Simulation summary

Mg3Y2Cu (space group R-3m), Ca substituting for Y, 1 in 8
functional: PET-MAD-S 1.6 (machine-learned potential)
substitution energy: 0.09 eV

zinc-blende GaN, vanadium substitutional on Ga, 1 in 16
functional: PBEsol
substitution energy: 0.70 eV

Sc2Ru12P7 (space group P-6, #174), S substitutional on P (7-fold site), 1 in 14
functional: r2SCAN
substitution energy: 0.95 eV

NbRh (space group P4/mmm, #123), Na substitutional on Rh, 1 in 16
functional: r2SCAN
remark: doubtful
substitution energy: 3.36 eV

Ge2As2Te5 (space group P-3m1, #164), Nb substitutional on As, 1 in 8
functional: LDA
substitution energy: 0.00 eV

InGa4AlP6 (space group Pmm2, #25), Si substitutional on Ga (site 2 of 4), 1 in 8
functional: SevenNet-l3i5 (machine-learned potential)
substitution energy: 0.55 eV

BaYMnS4 (space group P21/m), Cs substituting for Ba, 1 in 4
functional: r2SCAN
substitution energy: 2.94 eV

ordered Sc0.5Al0.5N (space group P4mm, #99), Zr substitutional on Sc (site 1 of 3), 1 in 12
functional: r2SCAN
substitution energy: 0.86 eV

infinite-layer BaCuO2, F substitutional on O, 1 in 16
functional: PBEsol
remark: doubtful
substitution energy: -1.83 eV

LN-type ZnSnO3, Bi substitutional on Zn, 1 in 8
functional: r2SCAN+rVV10
substitution energy: 3.23 eV

chalcopyrite CdGeAs2, Nb substitutional on Cd, 1 in 10
functional: r2SCAN
substitution energy: 1.49 eV

ScTiNi (space group Pnma, #62), Ta substitutional on Sc, 1 in 8
functional: vdW-DF-cx
remark: doubtful: it includes the strain energy of another functional's geometry
substitution energy: 0.76 eV

Hg5Zn2Te7 (space group F222, #22), In substitutional on Hg (site 1 of 3), 1 in 10
functional: GAM
remark: doubtful
substitution energy: -0.19 eV

In2SnS5 (space group P1), Se substituting for S (site 2 of 5), 1 in 20
functional: BEEF-vdW
remark: doubtful: it includes the strain energy of another functional's geometry
substitution energy: 0.11 eV

M-type LuTaO4, Mn substitutional on Lu, 1 in 4
functional: MS-B86bl
remark: doubtful: it includes the strain energy of another functional's geometry
substitution energy: 6.00 eV

γ-Ti3O5, Cr substitutional on Ti (site 2 of 2), 1 in 12
functional: HSE06
remark: doubtful: it includes the strain energy of another functional's geometry
substitution energy: -0.35 eV

Ti6Al2N (space group Fm-3m, #225), vanadium substitutional on Ti, 1 in 24
functional: HSE06
remark: doubtful: the cells may differ in a second way, such as a distortion that only some of them made, so their differences needn't come from the stated change
substitution energy: -0.12 eV

Zn3V2O8 (space group Cmce), Sn substituting for V, 1 in 4
functional: optB88-vdW
remark: doubtful: it includes the strain energy of another functional's geometry
substitution energy: 6.29 eV

Mo3Ir (space group Pm-3n), In substituting for Ir, 1 in 8
functional: r2SCAN+SOC
substitution energy: 1.21 eV

Ga2B4As3Sb3 (space group P3m1), Al substituting for B (site 3 of 4), 1 in 12
functional: r2SCAN
substitution energy: 0.09 eV

hcp Ru (space group P63/mmc), Y substituting for Ru, 1 in 36
functional: PBEsol
substitution energy: 1.57 eV

KBS2 (space group R-3c, #167), Cs substitutional on K, 1 in 6
functional: r2SCAN+rVV10
remark: doubtful: it includes the strain energy of another functional's geometry
substitution energy: 0.03 eV

BaIrRhB2 (space group I-4m2, #119), S substitutional on B, 1 in 10
functional: PBEsol
substitution energy: -0.69 eV

Mn2CoAl3 (space group P4/mmm), Sn substituting for Al (12-fold site), 1 in 12
functional: MACE-MPA-0 (machine-learned potential)
substitution energy: 1.34 eV